At the r2SCAN+U level, a random alloy of Ni2.667Zn0.333V2O8 in Cmce shows a heat of mixing of 0.2 meV atom⁻¹, an enthalpic interaction parameter of 0.008 eV per shared site, a density of 4.86 g/cm^3 and a V/V$_{Vegard}$ − 1 of 0.0 %.

According to r2SCAN+rVV10, a random solid solution of As$_{2}$S$_{1.5}$Se$_{1.5}$ in P2$_{1}$/c has a heat of mixing of 3.1 meV atom⁻¹, an enthalpic interaction parameter of 0.020 eV per shared site, a density of 4.21 g/cm^3 and a V/V$_{Vegard}$ − 1 of 0.3 %.

According to r²SCAN, a random alloy of BaZr0.095Sn0.905O3 in Pm-3m has a heat of mixing of -6.3 meV atom⁻¹, an enthalpic interaction parameter of -0.364 eV per shared site, a density of 7.06 g/cm^3 and a V/V$_{Vegard}$ − 1 of 0.0 %.

At the r²SCAN level, a random solid solution of Ge$_{0.25}$Pt$_{0.75}$O$_{2}$ in P4$_{2}$/mnm (remark: The cell didn't keep the structure that is given, since the atoms of one kind of site moved 0.22 Å together, so its values are those of a distorted form) shows a heat of mixing of -16.6 meV atom⁻¹, an enthalpic interaction parameter of -0.265 eV per shared site, a density of 10.46 g/cm^3 and a V/V$_{Vegard}$ − 1 of -0.8 %.

At the r²SCAN level, a random alloy of BaTi0.762Sn0.238O3 in Pm-3m shows a heat of mixing of -4.5 meV atom⁻¹, an enthalpic interaction parameter of -0.123 eV per shared site, a density of 6.29 g/cm^3 and a V/V$_{Vegard}$ − 1 of 1.2 %.

At the r2SCAN+U level, a random solid solution of LaTi$_{0.625}$Sc$_{0.375}$O$_{3}$ in Pnma shows a heat of mixing of 3.3 meV atom⁻¹, an enthalpic interaction parameter of 0.070 eV per shared site, a density of 6.02 g/cm^3 and a V/V$_{Vegard}$ − 1 of 0.0 %.

According to r2SCAN+U, a random solid solution of Mg$_{0.75}$Mn$_{0.25}$V$_{2}$O$_{4}$ in I4$_{1}$/a has a heat of mixing of 1.1 meV atom⁻¹, an enthalpic interaction parameter of 0.041 eV per shared site, a density of 4.35 g/cm^3 and a V/V$_{Vegard}$ − 1 of 0.0 %.

According to r2SCAN+rVV10, a random solid solution of In$_{0.933}$Ru$_{0.067}$Sb in F-43m has a heat of mixing of 18.8 meV atom⁻¹, an enthalpic interaction parameter of 0.604 eV per shared site, a spin magnetisation per atom of 0.00 Bohr magnetons per atom, a density of 5.77 g/cm^3 and a V/V$_{Vegard}$ − 1 of -0.1 %.

At the r²SCAN level, a random solid solution of Sn$_{0.619}$Si$_{0.381}$O$_{2}$ in P4$_{2}$/mnm shows a heat of mixing of 114.7 meV atom⁻¹, an enthalpic interaction parameter of 1.459 eV per shared site, a density of 6.19 g/cm^3 and a V/V$_{Vegard}$ − 1 of 0.9 %.

According to r²SCAN, a random solid solution of Nb$_{0.5}$Cr$_{1.5}$AlC in P6$_{3}$/mmc has a heat of mixing of 57.9 meV atom⁻¹, an enthalpic interaction parameter of 0.618 eV per shared site, a density of 5.53 g/cm^3 and a V/V$_{Vegard}$ − 1 of 1.9 %.

At the r²SCAN level, a random solid solution of Ta$_{0.5}$Fe$_{1.5}$B in I4/mcm shows a heat of mixing of 131.1 meV atom⁻¹, an enthalpic interaction parameter of 1.049 eV per shared site, a spin magnetisation per atom of 1.10 Bohr magnetons per atom, a density of 9.84 g/cm^3 and a V/V$_{Vegard}$ − 1 of 2.5 %.

At the r²SCAN level, a random alloy of Hf0.5Ta0.5C in Fm-3m shows a heat of mixing of -29.4 meV atom⁻¹, an enthalpic interaction parameter of -0.236 eV per shared site, a density of 13.57 g/cm^3 and a V/V$_{Vegard}$ − 1 of -0.5 %.

According to r²SCAN, a random alloy of Ti0.25Zn0.75NiSb in F-43m has a heat of mixing of -30.8 meV atom⁻¹, an enthalpic interaction parameter of -0.492 eV per shared site, a spin magnetisation per atom of 0.00 Bohr magnetons per atom, a density of 7.83 g/cm^3 and a V/V$_{Vegard}$ − 1 of 0.2 %.

According to r2SCAN+rVV10, a random solid solution of Ge$_{0.75}$Rh$_{0.25}$Se in Pnma (remark: The cell didn't keep the structure that is given, since its atoms moved up to 2.2 Å from their sites, so its values are those of a distorted form) has a heat of mixing of 28.9 meV atom⁻¹, an enthalpic interaction parameter of 0.309 eV per shared site, a spin magnetisation per atom of 0.00 Bohr magnetons per atom, a density of 6.21 g/cm^3 and a V/V$_{Vegard}$ − 1 of -3.7 %.

According to r²SCAN, a random solid solution of NiSi$_{0.25}$Ge$_{0.75}$ in Pnma has a heat of mixing of 7.2 meV atom⁻¹, an enthalpic interaction parameter of 0.076 eV per shared site, a density of 7.71 g/cm^3 and a V/V$_{Vegard}$ − 1 of 0.1 %.

At the r2SCAN+U level, a random solid solution of NiMn$_{0.5}$Cu$_{0.5}$F$_{6}$ in R-3 shows a heat of mixing of 13.3 meV atom⁻¹, an enthalpic interaction parameter of 0.425 eV per shared site, a spin magnetisation per atom of 0.37 Bohr magnetons per atom, a density of 4.24 g/cm^3 and a V/V$_{Vegard}$ − 1 of 0.1 %.

At the r²SCAN level, a random solid solution of SrSc$_{1.5}$Tb$_{0.5}$S$_{4}$ in Pnma shows a heat of mixing of 8.6 meV atom⁻¹, an enthalpic interaction parameter of 0.161 eV per shared site, a density of 3.83 g/cm^3 and a V/V$_{Vegard}$ − 1 of 0.1 %.

According to r2SCAN+rVV10, a random solid solution of WS$_{1.25}$Se$_{0.75}$ in P6$_{3}$/mmc has a heat of mixing of 2.1 meV atom⁻¹, an enthalpic interaction parameter of 0.013 eV per shared site, a density of 8.18 g/cm^3 and a V/V$_{Vegard}$ − 1 of 0.5 %.

According to r2SCAN+U, a random solid solution of V$_{0.375}$Sn$_{0.625}$O$_{2}$ in P4$_{2}$/mnm has a heat of mixing of 32.0 meV atom⁻¹, an enthalpic interaction parameter of 0.410 eV per shared site, a spin magnetisation per atom of 0.12 Bohr magnetons per atom, a density of 6.17 g/cm^3 and a V/V$_{Vegard}$ − 1 of 0.3 %.

At the r2SCAN+rVV10 level, a random solid solution of Sr$_{3}$Si$_{0.125}$Ge$_{0.875}$O in Pnma shows a heat of mixing of 0.0 meV atom⁻¹, an enthalpic interaction parameter of 0.000 eV per shared site, a density of 4.52 g/cm^3 and a V/V$_{Vegard}$ − 1 of 0.0 %.

At the r2SCAN+rVV10 level, a random solid solution of Sn$_{0.619}$Nb$_{0.381}$Se$_{2}$ in P-3m1 shows a heat of mixing of 39.7 meV atom⁻¹, an enthalpic interaction parameter of 0.505 eV per shared site, a spin magnetisation per atom of 0.03 Bohr magnetons per atom, a density of 5.80 g/cm^3 and a V/V$_{Vegard}$ − 1 of 3.3 %.

At the r2SCAN+U level, a random solid solution of Lu$_{0.25}$Y$_{0.75}$VO$_{3}$ in Pnma shows a heat of mixing of 1.8 meV atom⁻¹, an enthalpic interaction parameter of 0.049 eV per shared site, a spin magnetisation per atom of 0.40 Bohr magnetons per atom, a density of 6.21 g/cm^3 and a V/V$_{Vegard}$ − 1 of 0.0 %.

At the r²SCAN level, a random solid solution of Ca$_{4}$Ir$_{0.5}$Pt$_{0.5}$O$_{6}$ in R-3c shows a heat of mixing of 0.7 meV atom⁻¹, an enthalpic interaction parameter of 0.030 eV per shared site, a spin magnetisation per atom of 0.05 Bohr magnetons per atom, a density of 5.33 g/cm^3 and a V/V$_{Vegard}$ − 1 of 0.0 %.

At the r²SCAN level, a random alloy of PdTe0.25Bi0.75 in P63/mmc shows a heat of mixing of -6.2 meV atom⁻¹, an enthalpic interaction parameter of -0.066 eV per shared site, a density of 10.94 g/cm^3 and a V/V$_{Vegard}$ − 1 of 0.0 %.

According to r²SCAN, a random solid solution of IrAl$_{0.5}$Y$_{0.5}$ in Pm-3m has a heat of mixing of 165.9 meV atom⁻¹, an enthalpic interaction parameter of 1.327 eV per shared site, a spin magnetisation per atom of 0.00 Bohr magnetons per atom, a density of 12.41 g/cm^3 and a V/V$_{Vegard}$ − 1 of 1.9 %.

According to r2SCAN+U, a random solid solution of LaTi$_{0.375}$Y$_{0.625}$O$_{3}$ in Pnma has a heat of mixing of 25.9 meV atom⁻¹, an enthalpic interaction parameter of 0.553 eV per shared site, a density of 6.05 g/cm^3 and a V/V$_{Vegard}$ − 1 of 0.4 %.

At the r²SCAN level, a random solid solution of Sc$_{0.892}$Y$_{0.108}$N in Fm-3m shows a heat of mixing of 27.8 meV atom⁻¹, an enthalpic interaction parameter of 0.578 eV per shared site, a density of 4.50 g/cm^3 and a V/V$_{Vegard}$ − 1 of 0.3 %.

At the r²SCAN level, a random solid solution of Ir$_{0.746}$Al$_{0.254}$ in Fm-3m shows a heat of mixing of -364.0 meV atom⁻¹, an enthalpic interaction parameter of -1.921 eV per shared site, a density of 17.67 g/cm^3 and a V/V$_{Vegard}$ − 1 of -3.4 %.

At the r²SCAN level, a random solid solution of Zr$_{0.486}$Ce$_{0.514}$O$_{2}$ in Fm-3m shows a heat of mixing of 28.0 meV atom⁻¹, an enthalpic interaction parameter of 0.336 eV per shared site, a density of 6.62 g/cm^3 and a V/V$_{Vegard}$ − 1 of 1.7 %.

According to r²SCAN, a random solid solution of Y$_{0.5}$Dy$_{1.5}$O$_{3}$ in Ia-3 has a heat of mixing of 0.1 meV atom⁻¹, an enthalpic interaction parameter of 0.001 eV per shared site, a density of 7.50 g/cm^3 and a V/V$_{Vegard}$ − 1 of 0.0 %.

According to r2SCAN+rVV10, a random alloy of AgGaTe1.25S0.75 in I-42d has a heat of mixing of 31.4 meV atom⁻¹, an enthalpic interaction parameter of 0.268 eV per shared site, a density of 5.67 g/cm^3 and a V/V$_{Vegard}$ − 1 of -0.4 %.

According to r²SCAN, a random alloy of NbN0.733S0.267 in P-6m2 has a heat of mixing of 173.2 meV atom⁻¹, an enthalpic interaction parameter of 1.771 eV per shared site, a density of 7.64 g/cm^3 and a V/V$_{Vegard}$ − 1 of 1.0 %.